vdW-DF3-opt2 predicts that the (10-10) surface of Y3IrAg2 (P-3m1) (12.8 Å film) (remark: doubtful: it includes the strain energy of another functional's geometry) has a surface energy per unit area of 1.25 J/m². MACE-MPA-0 (machine-learned potential) predicts that the (001) Ca4In2O surface (I41/amd) (slab thickness = 13.7 Å) has a surface energy per unit area of 0.58 J/m². DFT-PBEsol predicts that the (110) Au4Ag5 surface (I4/mmm) (slab thickness = 12.2 Å) has a surface energy per unit area of 1.11 J/m². DFT (LDA) predicts that the (101) K2RuCl4Br2 surface (I4/mmm) (slab thickness = 11.4 Å) (remark: doubtful: it includes the strain energy of another functional's geometry) has a surface energy per unit area of 0.14 J/m². DFT-PBEsol predicts that the (110) Sc4FeZn3 surface (P4/mmm) (slab thickness = 4.5 Å) has a surface energy per unit area of 1.43 J/m². DFT-r2SCAN gives the (110) VW8 surface (I4/mmm) (slab thickness = 19.9 Å) a surface energy per unit area of 3.49 J/m². HSE12 gives the (110) Nb4Mo3Cr surface (P4/mmm) (slab thickness = 11.2 Å) (remark: doubtful: it includes the strain energy of another functional's geometry) a surface energy per unit area of 2.92 J/m². DFT-PBEsol predicts that the (111) Ni6In2C surface (Fm-3m) (slab thickness = 4.3 Å) has a surface energy per unit area of 1.58 J/m². DFT-PBEsol gives the (100) Ba4ZnO surface (Cmcm) (slab thickness = 10.2 Å) a surface energy per unit area of 0.31 J/m². DFT-HSE06 predicts that the (100) ordered In0.25Ga0.75 surface (I4/mmm) (slab thickness = 8.1 Å) (remark: doubtful: it includes the strain energy of another functional's geometry) has a surface energy per unit area of 0.51 J/m². DFT-HSE06 predicts that the (10-10) Ba3FeSb2O6 surface (P-3m1) (slab thickness = 10.0 Å) (remark: not the ground state; doubtful: it includes the strain energy of another functional's geometry) has a surface energy per unit area of 0.42 J/m². DFT-PBEsol predicts that the (100) CoNiSi4 surface (Pmmn) (slab thickness = 5.6 Å) has a surface energy per unit area of 1.85 J/m².